Calculated properties

| Compound | Space group | Case | Method | Result |
|---|---|---|---|---|
| Hf₂TiGeO₈ | C222, No. 21 | - | GGA-PBEsol | lowest optical phonon at the zone centre (negative if imaginary) 89.39 cm⁻¹; mean electronic relative permittivity 4.795; long-wavelength refractive index (mean over directions) 2.190 |
| Hf₂Cr₃Mn | R-3m, No. 166 | uniaxial strain ε = +1.2% along [11-20] | PET-OMat-S (machine-learned potential) | lowest optical phonon at the zone centre (negative if imaginary) 155.8 cm⁻¹ |
| ordered GaAs₀.₄Sb₀.₆ | Imm2, No. 44 | - | r2SCAN meta-GGA | lowest optical phonon at the zone centre (negative if imaginary) 52.83 cm⁻¹ |
| Ir₂RhAl₃ | Cmmm, No. 65 | - | HSE06 hybrid DFT | lowest optical phonon at the zone centre (negative if imaginary) 114.4 cm⁻¹ |
| Ga₂Al₅P₄As₃ | R3m, No. 160 | - | PET-OMat-S (machine-learned potential) | lowest optical phonon at the zone centre (negative if imaginary) 42.28 cm⁻¹; mean lattice thermal conductivity at 300 K 28.87 W/(m K); lattice thermal conductivity across the c axis at 300 K 34.59 W/(m K); lattice thermal conductivity along the c axis at 300 K 17.42 W/(m K); mean lattice thermal conductivity at 300 K with a single isotope of each element 29.16 W/(m K) |
| La₂Mn₂O₃Te₂ | I4/mmm, No. 139 | constrained to the La₂Mn₂O₃Se₂ lattice | HSE06 hybrid DFT | lowest optical phonon at the zone centre (negative if imaginary) 78.12 cm⁻¹ |
| Zr₂PtS₄Se₂ | P3m1, No. 156 | - | rVV10 | lowest optical phonon at the zone centre (negative if imaginary) 23.75 cm⁻¹ |
| Li2SnGeSe3S | Cm | +1.6% biaxial strain in the (100) plane, other dimensions held | r2SCAN meta-GGA | lowest optical phonon at the zone centre (negative if imaginary) 39.60 cm⁻¹; mean electronic relative permittivity 7.142; long-wavelength refractive index (mean over directions) 2.672 |
| BaNiSn₂ | R-3m, No. 166 | - | MACE-MPA-0 (machine-learned potential) | lowest optical phonon at the zone centre (negative if imaginary) 72.82 cm⁻¹ |
| MgHg₆Te₇ | R3m, No. 160 | uniaxial strain ε = -1.6% along [0001] | GGA-PBEsol | lowest optical phonon at the zone centre (negative if imaginary) 12.65 cm⁻¹ |
| BaZn₄Si₃ | P4/mmm, No. 123 | - | PET-OMat-S (machine-learned potential) | lowest optical phonon at the zone centre (negative if imaginary) 65.29 cm⁻¹ |
| CuZn₆ | Fm-3m, No. 225 | - | GGA-PBEsol | lowest optical phonon at the zone centre (negative if imaginary) 50.64 cm⁻¹ |
| GeSn₁₀C | P3m1, No. 156 | - | GGA-PBEsol | lowest optical phonon at the zone centre (negative if imaginary) 22.52 cm⁻¹ |
| SrHfO3 | C2/m | - | r2SCAN+D3(BJ) | lowest optical phonon at the zone centre (negative if imaginary) 92.87 cm⁻¹; mean electronic relative permittivity 3.653; long-wavelength refractive index (mean over directions) 1.911 |
| ordered InSb₀.₂₅P₀.₇₅ | Cm, No. 8 | - | GFN1-xTB (tight binding) | lowest optical phonon at the zone centre (negative if imaginary) -27.54 cm⁻¹ |
| Be4Se3O | Amm2 | - | r2SCAN+D3(BJ) | lowest optical phonon at the zone centre (negative if imaginary) -373.8 cm⁻¹; mean electronic relative permittivity 5.241; long-wavelength refractive index (mean over directions) 2.289 |